InGaZnO₄ in the amorphous phase, Zn atom (bonded to 4 O; 3.32 Å from the defect) at an O vacancy holding one H (charge -1; as H on metal; the missing O was bonded to 1 In, 1 Ga and 1 Zn; nearest metals Ga at 1.4 Å, In at 1.7 Å, Zn at 2.2 Å, Zn at 3.3 Å and In at 3.5 Å)
functional: DFT-r2SCAN
remark: not checked against measurements; a learned potential made the glass; metals trap two of the electrons, and in HSE06 such forms are almost never as stable as charge +1; without the cell's charged background, about 0.2 eV higher per unit of positive charge; with the core hole its sign may differ
initial-state Zn 1s core-level shift (CLS) from the mean Zn binding energy in the defect-free film: -0.38 eV
initial-state ΔBE(Zn 1s) vs. the same atom without the defect: 0.15 eV

Si0.5Ge0.5(100)-(2×1), with one H on each dimer atom, surface Ge atom (bonded to H, Si and Ge, and to Si of the adsorbate; 0.1 Å above the adsorbate-free surface's top heavy atom) beside reacted SiCl2 (inserted into a surface Ge-Si bond), coverage 0.82 per nm²
functional: HSE06 ΔSCF on r2SCAN+rVV10 geometries
remark: its lab check passed, but had no case like this; one random arrangement of the alloy; a 3p hole stands in for the 3d one; other products may be lower
Ge 3d5/2 BE (vs. E_vac of the adsorbate-free surface, one-point calibration to experiment): 33.98 eV
Ge 3d5/2 binding energy shift relative to the substrate peak: 0.30 eV

gaseous Ti(OEt)3, name: triethoxotitanium
functional: binary-encounter-Bethe (BEB) theory on Hartree-Fock orbitals with an ωB97M-V threshold
remark: not checked against measurements; Hartree-Fock's electronic state may differ from DFT's
σ_max (total electron-impact ionization): 23.7 Å²
peak position of the electron-impact ionization cross section: 83 eV

5-atom Rh cluster on TiN(111), with a full layer of O in the places of the next N, and H on one O in three, unreacted with the surface
functional: r2SCAN+rVV10
remark: this method missed its lab check; a larger cell may hold a lower, longer shape; rests on an intact structure that is metastable against reacting with the surface; its magnetic state differs between methods; an idealized termination; the flat form isn't level
energy of the heaped or upright form less the flat-lying form: -1.07 eV

conversion of adsorbed IrF₆ and adsorbed hydrogen into adsorbed IrF₅ and adsorbed HF on Ir(211)
functional: rev-vdW-DF2
remark: this method missed its lab check; only an estimate, as no saddle converged
barrier height from the separately adsorbed reactants: 1.06 eV

a free-standing (001) film of 6 cation layers cut from polar orthorhombic (Pca21) HfO2, polar axis c, 1×2 cell, with 2 × (OH⁻ added on the positive face and H⁺ added on the negative face), doped with 1 La for Hf and 1 interstitial H per 52 Å² cell, dopants in the outermost cation layer at the polarization's negative face
functional: r2SCAN on r2SCAN+rVV10 geometries
remark: not checked against measurements
solution energy with chemical potentials set by H₂O, hexagonal La₂O₃ and monoclinic HfO₂: -2.276 eV per La

elementary step CH₃C(N)CHO* + * → CH₃C(N)CO* + H* on Cu(111)
functional: rev-vdW-DF2
C-H separation at the saddle point for the dissociating bond: 1.69 Å
rigid-slab imaginary frequency at the first-order saddle point, given as a positive number: 672 cm⁻¹
net QTAIM charge on the adsorbate in the transition state: -0.84 e
change in forward activation energy on including zero-point energy: -0.19 eV

Mo1 P1 [P6̄m2], H hopping between interstitial positions, no tunneling, in the fastest direction, along [001]
functional: r2SCAN+rVV10 + harmonic transition-state theory on rescaled r2SCAN geometries and vibrations
remark: not checked against measurements
common logarithm of the diffusion constant in m² s⁻¹ at 100 °C: -24.5
common logarithm of the diffusion constant in m² s⁻¹ at 400 °C: -16.2
common logarithm of the diffusion constant in m² s⁻¹ at 800 °C: -12.3
Arrhenius activation energy Ea of diffusion at 400 °C: 1.40 eV
common logarithm of the diffusion frequency factor D₀ in m²/s at 400 °C: -5.7